When the reaction Si-O + HCl → Si-Cl + H-O of one molecule with one Si-O bond in Zn2SiO4 with an amorphous structure (for a representative 1.65 Å bond between the Si under attack (bound to 4 O) and the leaving-group O (bound to 1 Si and 2 Zn, at 117° and 134° to the bond)) is calculated with r2SCAN+rVV10 (remark: this method missed its lab check on reaction energies; a learned potential made the glass; other bonds change too; the search is unsure in glasses with a metal; the molecule splits at another bond first; the attacked bond doesn't fully break), the ΔG_r (T = 25 °C, p_i = 1 bar for every gas) is 2.81 eV, the ΔG_r (T = 400 °C, p_i = 1 bar for every gas) is 3.41 eV and the ΔG_r (T = 900 °C, p_i = 1 bar for every gas) is 4.17 eV.
We ran r2SCAN+rVV10 on the reaction Si-Si + H2S → Si-SH + H-Si of one molecule with one Si-Si bond in hydrogenated amorphous SiC with 42 atomic percent hydrogen (simulated as Si40C44H60) (at a single typical bond 2.39 Å long, where the attacked atom has 1 Si–H, 2 Si–C and 1 Si–Si bonds and the leaving atom has 2 Si–C and 2 Si–Si, its back-bonds at 95°, 115° and 130° to the reacting bond) (remark: this method missed its lab check on reaction energies; the glass is a bond-switching model) and found that its ΔG_r (T = 25 °C, p_i = 1 bar for every gas) is 1.84 eV, its ΔG_r (T = 400 °C, p_i = 1 bar for every gas) is 2.49 eV and its ΔG_r (T = 900 °C, p_i = 1 bar for every gas) is 3.30 eV.